First-principles data

At the r2SCAN level, a C self-interstitial neighboring the N interstitial in 4H-silicon carbide (P63mc, hexagonal) (4H polytype, charge -1, C1 symmetry, local vibrational mode: the 7th highest of 7, mostly of atoms other than the defect's N and C, in a phonon gap) shows a fraction of the mode's kinetic energy on a nearby C atom of 0.36, a modal kinetic energy fraction (one C at 1.51 Å from the defect C) of 0.17, a fraction of the mode's kinetic energy on a Si atom 1.93 Å from the defect's C atom of 0.15, a fraction of the mode's kinetic energy localized on the defect's C atom of 0.05 and a fraction of the mode's kinetic energy on a C atom 1.45 Å from the defect's N atom of 0.02.
At the r2SCAN level, C on Al's site next to Mg on Al's site in α-Al2O3 (R-3c) (charge 0, C1 symmetry, local vibrational mode: the highest of 3, mainly a stretch of O-C) shows a fraction of the mode's kinetic energy localized on the defect's C atom of 0.74, a modal KE fraction (O neighbour, 1.27 Å from defect C) of 0.19, a modal KE fraction (O neighbour, 1.30 Å from defect C) of 0.04 and a vibration angle of the defect's C atom with respect to the c-axis of 88 deg.
According to r2SCAN, the H interstitial neighboring an O self-interstitial in beta-gallium(III) oxide (charge -1, C1 but nearly Cs symmetry, local vibrational mode: the 4th highest of 5) has a fraction of the mode's kinetic energy on an O atom 2.28 Å from the defect O (larger fraction of 2 such atoms) of 0.42, a mode KE fraction on an O neighbour at 2.28 Å from the defect O (lower value of 2 such neighbours) of 0.31 and a fraction of the mode's kinetic energy localized on the defect's O atom of 0.15.
At the r2SCAN level, the H interstitial neighboring the H interstitial in hexagonal lanthana (P-3m1, trigonal) (charge +2, at a 4-fold site of O, C1 but nearly Cs symmetry, local vibrational mode: the 6th highest of 6, shared by the defect's H and H) shows a fraction of the mode's kinetic energy on the other of the two defect H atoms of 0.81, a fraction of the mode's kinetic energy on one of the two H atoms of the defect of 0.17 and an angle between the c axis and the displacement of the other of the two H atoms in the defect of 30 deg.
At the r2SCAN level, the O interstitial neighboring the O interstitial in diamond cubic silicon (Fd-3m, cubic) (charge 0, Cs symmetry, local vibrational mode: the 4th highest of 4) shows a fraction of the mode's kinetic energy on a Si atom 1.62 Å from the defect's O atom of 0.38, a fraction of the mode's kinetic energy on a Si atom 1.65 Å from the defect's O atom of 0.28, a fraction of the mode's kinetic energy on the other of the two defect O atoms of 0.14, a fraction of the mode's kinetic energy on a Si atom 1.64 Å from the defect's O atom of 0.10 and a fraction of the mode's kinetic energy on one of the two O atoms of the defect of 0.07.
According to r2SCAN, the H interstitial neighboring an O self-interstitial in InGaZnO4 (IGZO) (P2/m, monoclinic) (Ga and Zn ordered in rows, charge +1, C1 symmetry, local vibrational mode: the 3rd highest of 4, shared by the defect's O and H) has a fraction of the mode's kinetic energy on one O atom 1.45 Å from the defect O atom of 0.49, a fraction of the mode's kinetic energy localized on the defect's O atom of 0.41 and a fraction of the mode's kinetic energy localized on the defect's H atom of 0.09.
According to r2SCAN, an O self-interstitial neighboring an O self-interstitial in baddeleyite-type hafnia (charge -2, C1 symmetry, local vibrational mode: the only one, mainly a stretch of O-O) has a fraction of the mode's kinetic energy on one of the two O atoms of the defect of 0.50 and a fraction of the mode's kinetic energy on the other of the two defect O atoms of 0.47.
According to r2SCAN, a C substitutional on Si neighboring the Cu interstitial in α-quartz silica (charge +2, C1 symmetry, local vibrational mode: the 2nd highest of 2) has a fraction of the mode's kinetic energy localized on the defect's C atom of 0.66, a modal KE fraction (O neighbour, 1.30 Å from defect C) of 0.12, a modal KE fraction (O neighbour, 1.28 Å from defect C) of 0.12, a modal KE fraction (O neighbour, 1.27 Å from defect C) of 0.03 and a vibration angle of the defect's C atom with respect to the c-axis of 64 deg.
According to r2SCAN, antisite N on the Si sublattice in beta-silicon nitride (P63/m, hexagonal) (charge +2, Cs symmetry, local vibrational mode: the 2nd highest of 4) (remark: may lie within the host's longitudinal optical band) has a fraction of the mode's kinetic energy localized on the defect's N atom of 0.51, a fraction of the mode's kinetic energy on one N atom 1.35 Å from the defect N atom of 0.08, a fraction of the mode's kinetic energy on one N atom 1.36 Å from the defect N atom of 0.07, a fraction of the mode's kinetic energy on one N atom 1.37 Å from the defect N atom of 0.07 and a vibration angle of the defect's N atom with respect to the c-axis of 1 deg.
At the r2SCAN level, Al on Ga's site next to interstitial H in wurtzite GaN (P63mc) (charge +1, Cs symmetry, local vibrational mode: the highest of 6, mainly a stretch of N-H) shows a fraction of the mode's kinetic energy localized on the defect's H atom of 0.94, a modal KE fraction (N neighbour, 1.01 Å from defect H) of 0.06 and a vibration angle of the defect's H atom with respect to the c-axis of 0 deg.
At the r2SCAN level, a N substitutional on Se neighboring a Ta substitutional on W in 2H-tungsten diselenide (P63/mmc, hexagonal) (2H polytype, at the measured lattice, charge -1, Cs symmetry, local vibrational mode: the 4th highest of 4, mostly of atoms other than the defect's N, in a phonon gap) shows a fraction of the mode's kinetic energy on a Ta atom 2.03 Å from the defect's N atom of 0.23, a fraction of the mode's kinetic energy on a W atom 2.01 Å from the defect's N atom of 0.21 and a fraction of the mode's kinetic energy on a W atom 2.00 Å from the defect's N atom of 0.20.
According to r2SCAN, a Mg substitutional on Zn neighboring the H interstitial in wurtzite zinc oxide (charge +1, Cs symmetry, local vibrational mode: the 6th highest of 7 found about its light atoms, in a phonon gap) has a fraction of the mode's kinetic energy localized on the defect's Mg atom of 0.36, a fractional contribution to the mode's kinetic energy from the larger contributor of 2 oxygen atoms 1.94 Å from the defect's magnesium of 0.09, a KE(O)/KE(mode) for O at 1.94 Å from defect Mg (lower ratio of 2 such atoms) of 0.09, a fractional contribution of a nearby zinc atom to the kinetic energy of the mode (greater of 2 such contributions) of 0.08, a mode kinetic energy fraction on the smaller contributor of 2 nearby Zn atoms of 0.08 and a vibration angle of the defect's Mg atom with respect to the c-axis of 89 deg.
At the r2SCAN level, antisite Si on the Hf sublattice neighboring the H interstitial in HfSiO4 (hafnium silicate) (I41/amd, tetragonal) (charge -1, C1 symmetry, local vibrational mode: the 3rd highest of 4, mostly of atoms other than the defect's H and Si, in a phonon gap) shows a modal KE fraction (O neighbour, 1.72 Å from defect Si) of 0.55, a fraction of the mode's kinetic energy on a nearby Si atom of 0.17, a modal KE fraction (O neighbour, 1.66 Å from defect Si) of 0.04, a fraction of the mode's kinetic energy localized on the defect's H atom of 0.03 and a fraction of the mode's kinetic energy localized on the defect's Si atom of 0.03.
According to r2SCAN, N on O's site in monoclinic ZrO2 (P21/c) (charge +4, at a 3-fold site of O, C1 symmetry, local vibrational mode: the highest of 2) has a fraction of the mode's kinetic energy localized on the defect's N atom of 0.61, a modal KE fraction (O neighbour, 1.35 Å from defect N) of 0.25 and a modal KE fraction (O neighbour, 1.37 Å from defect N) of 0.14.
According to r2SCAN, antisite N on the B sublattice neighboring the H interstitial in h-boron nitride (at the measured lattice, charge +1, C3v symmetry, local vibrational mode: the only one, mainly a stretch of N-H) has a fraction of the mode's kinetic energy localized on the defect's H atom of 0.92, a fraction of the mode's kinetic energy localized on the defect's N atom of 0.08 and a vibration angle of the defect's H atom with respect to the c-axis of 0 deg.